the gas-phase dissociative electron attachment e⁻ + CH2NMe2 → NMe2⁻ + CH2 (parent molecule: dimethylaminomethyl radical) was studied in CCSD(T)//ωB97X-D3(BJ) (remark: not checked against measurements), where its minimum energy thermochemically required for the reaction at 0 K equals 3.57 eV.

Within r²SCAN-D4//ωB97X-D3(BJ), IrF$_{3}$⁻ formation through loss of neutral OH in DEA to gaseous IrF$_{3}$(OH) (remark: not checked against measurements; a ground state's spin is unsure) is found to have a minimum energy thermochemically required for the reaction at 0 K of 0.81 eV.

Within r²SCAN-D4//ωB97X-D3(BJ), the gas-phase ion-pair formation e⁻ + CClBr2I → CBr2I⁺ + Cl⁻ + e⁻ (remark: not checked against measurements) is found to have a minimum energy thermochemically required for the reaction at 0 K of 6.77 eV.

Within r²SCAN-D4//ωB97X-D3(BJ), dissociative electron attachment to gas-phase GeBr producing Ge⁻ and Br (remark: not checked against measurements) is found to have a minimum energy thermochemically required for the reaction at 0 K of 2.22 eV.

the gas-phase dissociative electron attachment e⁻ + TeOF4 → TeF4 + O⁻ was studied in ωB97M-V//ωB97X-D3(BJ) (remark: not checked against measurements; unsure, as CCSD(T) disagrees), where its minimum energy thermochemically required for the reaction at 0 K equals 0.16 eV.

Within ωB97M-V//ωB97X-D3(BJ), Cl-atom loss on electron ionization of gaseous IrFCl (products: IrF⁺ + Cl + 2 e⁻) (remark: not checked against measurements) is found to have a minimum energy thermochemically required for the reaction at 0 K of 13.40 eV.

Cl-atom loss on electron ionization of gaseous SiFCl$_{2}$I (products: SiFClI⁺ + Cl + 2 e⁻) was studied in ωB97M-V//ωB97X-D3(BJ) (remark: not checked against measurements), where its minimum energy thermochemically required for the reaction at 0 K equals 12.48 eV.

Within B2GP-PLYP-D3(BJ)//ωB97X-D3(BJ), the gas-phase ion-pair formation e⁻ + TiH2Cl2 → TiHCl2⁺ + H⁻ + e⁻ (remark: not checked against measurements; a ground state's spin is unsure) is found to have a minimum energy thermochemically required for the reaction at 0 K of 10.27 eV.

the gas-phase dissociative ionization e⁻ + i-C3F7OCH3 → CF3CF(O)CF3⁺ (rearranged) + CH3 + 2 e⁻ (parent molecule: heptafluoroisopropyl methyl ether) was studied in ωB97M-V//ωB97X-D3(BJ), where its minimum energy thermochemically required for the reaction at 0 K equals 11.63 eV.

the gas-phase dissociative ionization e⁻ + MoOCl(NEt2) → MoCl(NEt2) + O⁺ + 2 e⁻ was studied in ωB97M-V//ωB97X-D3(BJ) (remark: not checked against measurements; a ground state's spin is unsure), where its minimum energy thermochemically required for the reaction at 0 K equals 20.23 eV.

the gas-phase dissociative electron attachment e⁻ + C5F12 → n-C4F9 + CF3⁻ (parent molecule: perfluoropentane) was studied in ωB97M-V//ωB97X-D3(BJ) (remark: not checked against measurements), where its minimum energy thermochemically required for the reaction at 0 K equals 2.10 eV.

Within PBE0-D3(BJ)//ωB97X-D3(BJ), neutral loss of CF$_{3}$ on electron ionization of gaseous CF$_{3}$CH$_{2}$OCF$_{2}$CHF$_{2}$ (products: CHF$_{2}$CF$_{2}$OCH$_{2}$⁺ + CF$_{3}$ + 2 e⁻) (parent molecule: 1,1,2,2-tetrafluoroethyl 2,2,2-trifluoroethyl ether) is found to have a minimum energy thermochemically required for the reaction at 0 K of 11.80 eV.

the gas-phase dissociative electron attachment e⁻ + acnac → CH3C(O)CHC(CH3)N + CH3⁻ (parent molecule: the neutral radical of the 4-methylamino-3-penten-2-onato ligand) was studied in B2GP-PLYP-D3(BJ)//ωB97X-D3(BJ) (remark: not checked against measurements; spin-contaminated), where its minimum energy thermochemically required for the reaction at 0 K equals 3.02 eV.

Within PBE0-D3(BJ)//ωB97X-D3(BJ), dissociative electron ionisation of an isolated BHCl$_{2}$ molecule giving neutral BCl$_{2}$, H⁺ and 2 outgoing electrons (remark: not checked against measurements) is found to have a minimum energy thermochemically required for the reaction at 0 K of 17.91 eV.

the gas-phase dissociative ionization e⁻ + GeHEt3 → GeEt3⁺ + H + 2 e⁻ was studied in B2GP-PLYP-D3(BJ)//ωB97X-D3(BJ) (remark: not checked against measurements), where its minimum energy thermochemically required for the reaction at 0 K equals 9.58 eV.

Within r²SCAN-D4//ωB97X-D3(BJ), the gas-phase dissociative electron attachment e⁻ + WCl5(OiPr) → WCl4(OiPr) + Cl⁻ (remark: not checked against measurements) is found to have a minimum energy thermochemically required for the reaction at 0 K of -0.93 eV.

the gas-phase dissociative ionization e⁻ + GaMe2(NiPr2) → GaMe(NiPr2)⁺ + CH3 + 2 e⁻ was studied in ωB97M-V//ωB97X-D3(BJ) (remark: not checked against measurements), where its minimum energy thermochemically required for the reaction at 0 K equals 8.73 eV.

Within B2GP-PLYP-D3(BJ)//ωB97X-D3(BJ), the gas-phase ion-pair dissociation e⁻ + RhClBr → RhBr⁺ + Cl⁻ + e⁻ (remark: not checked against measurements) is found to have a minimum energy thermochemically required for the reaction at 0 K of 8.13 eV.

dissociative attachment of a free electron to an isolated WS molecule producing W and S⁻ was studied in r²SCAN-D4//ωB97X-D3(BJ) (remark: not checked against measurements; includes a large, rough spin-orbit shift; a ground state's spin is unsure), where its minimum energy thermochemically required for the reaction at 0 K equals 2.60 eV.

the gas-phase ion-pair dissociation e⁻ + TiHCl$_{2}$ → TiHCl⁺ + Cl⁻ + e⁻ was studied in ωB97M-V//ωB97X-D3(BJ) (remark: not checked against measurements), where its minimum energy thermochemically required for the reaction at 0 K equals 8.81 eV.

the gas-phase dissociative ionization e⁻ + MoEt → Mo + C2H5⁺ + 2 e⁻ was studied in CCSD(T)//ωB97X-D3(BJ) (remark: not checked against measurements), where its minimum energy thermochemically required for the reaction at 0 K equals 9.95 eV.

Within PBE0-D3(BJ)//ωB97X-D3(BJ), the gas-phase dissociative electron attachment e⁻ + Ru(CO)2(CNMe) → Ru(CO)2⁻ + CNMe (CNMe: methyl isocyanide) (remark: not checked against measurements) is found to have a minimum energy thermochemically required for the reaction at 0 K of 0.59 eV.

the N$_{2}$⁺ + Ir(CO) + 2e⁻ fragmentation channel of gas-phase Ir(CO)(N$_{2}$) under electron impact was studied in ωB97M-V//ωB97X-D3(BJ) (remark: not checked against measurements; unsure, as CCSD(T) disagrees), where its minimum energy thermochemically required for the reaction at 0 K equals 17.02 eV.

the gas-phase ion-pair formation e⁻ + CoCp(NH3) → Co(NH3)⁺ + Cp⁻ + e⁻ was studied in B2GP-PLYP-D3(BJ)//ωB97X-D3(BJ) (remark: not checked against measurements; spin-contaminated; an electronic state is unsure), where its minimum energy thermochemically required for the reaction at 0 K equals 8.35 eV.

the gas-phase dissociative electron attachment e⁻ + SiH3(OSiMe3) → SiH3 + OSiMe3⁻ was studied in PBE0-D3(BJ)//ωB97X-D3(BJ) (remark: not checked against measurements), where its minimum energy thermochemically required for the reaction at 0 K equals 2.50 eV.

the gas-phase dissociative electron attachment e⁻ + BiOF → BiF + O⁻ was studied in ωB97M-V//ωB97X-D3(BJ) (remark: not checked against measurements), where its minimum energy thermochemically required for the reaction at 0 K equals 1.99 eV.

Within r²SCAN-D4//ωB97X-D3(BJ), Ru(CO)(PH$_{3}$)⁻ formation through loss of neutral CO in DEA to gaseous Ru(CO)$_{2}$(PH$_{3}$) (remark: not checked against measurements) is found to have a minimum energy thermochemically required for the reaction at 0 K of 1.05 eV.

the gas-phase dissociative electron attachment e⁻ + Zr(NMe2)2(OH)2 → Zr(NMe2)2(OH)⁻ + OH was studied in B2GP-PLYP-D3(BJ)//ωB97X-D3(BJ) (remark: not checked against measurements), where its minimum energy thermochemically required for the reaction at 0 K equals 5.21 eV.

the gas-phase dissociative electron attachment e⁻ + RhCp(C2Me2) → Rh(C2Me2) + Cp⁻ (C2Me2: 2-butyne) was studied in B2GP-PLYP-D3(BJ)//ωB97X-D3(BJ) (remark: not checked against measurements), where its minimum energy thermochemically required for the reaction at 0 K equals 2.27 eV.

dissociative ionization of gaseous OsBr by electron impact to form Os⁺ + Br + 2 e⁻ was studied in ωB97M-V//ωB97X-D3(BJ) (remark: not checked against measurements; includes a large, rough spin-orbit shift), where its minimum energy thermochemically required for the reaction at 0 K equals 11.43 eV.

Within PBE0-D3(BJ)//ωB97X-D3(BJ), the gas-phase dissociative ionization e⁻ + Mo(NtBu)2(NH2)2 → Mo(NtBu)(NH2)2 + NtBu⁺ (rearranged) + 2 e⁻ (remark: not checked against measurements; a ground state's spin is unsure) is found to have a minimum energy thermochemically required for the reaction at 0 K of 10.85 eV.

the gas-phase ion-pair formation e⁻ + SbOCl2 → SbCl2⁺ + O⁻ + e⁻ was studied in CCSD(T)//ωB97X-D3(BJ) (remark: not checked against measurements), where its minimum energy thermochemically required for the reaction at 0 K equals 9.83 eV.